Task: estimate the r²SCAN result for intermetallic Nb3Al2 (P4/mbm).
Answer: interband ε2 (3 eV) 17 and interband ε2 (5 eV) 9.6

Task: estimate the r²SCAN result for the copper tantalum niobium telluride CuTaNbTe4 (Pm).
Answer: interband ε2 (3 eV) 11 and interband ε2 (5 eV) 11

Task: estimate the r²SCAN result for intermetallic La6Rh2IrPt (R3).
Answer: interband ε2 (0.5 eV) 49, interband ε2 (0.75 eV) 37, interband ε2 (1 eV) 33, interband ε2 (1.25 eV) 29, interband ε2 (1.5 eV) 22 and interband ε2 (2 eV) 14

Task: estimate the r²SCAN result for intermetallic SrIn6Sn2 (P4/mmm).
Answer: interband ε2 (0.5 eV) 113, interband ε2 (0.75 eV) 101, interband ε2 (1 eV) 77, interband ε2 (1.25 eV) 60, interband ε2 (1.5 eV) 46 and interband ε2 (2 eV) 23

Task: estimate the r²SCAN result for intermetallic Ba2Au2Zn3 (C2/m).
Answer: interband ε2 (3 eV) 7.2 and interband ε2 (5 eV) 4.3

Q: What does r²SCAN give for intermetallic Ti4IrZn (P4/mmm)?
A: The interband ε2 (0.5 eV) is 23, the interband ε2 (0.75 eV) is 32, the interband ε2 (1 eV) is 31, the interband ε2 (1.25 eV) is 32, the interband ε2 (1.5 eV) is 31 and the interband ε2 (2 eV) is 32.

Q: What does r²SCAN give for intermetallic LaPdAu2 (Pmmn)?
A: The interband ε2 (0.5 eV) is 25, the interband ε2 (0.75 eV) is 28, the interband ε2 (1 eV) is 32, the interband ε2 (1.25 eV) is 27, the interband ε2 (1.5 eV) is 22 and the interband ε2 (2 eV) is 12.

Task: estimate the r²SCAN result for the zirconium silver gold carbide Zr4AgAuC2 (Amm2).
Answer: interband ε2 (0.5 eV) 55, interband ε2 (0.75 eV) 34, interband ε2 (1 eV) 29, interband ε2 (1.25 eV) 21, interband ε2 (1.5 eV) 20 and interband ε2 (2 eV) 18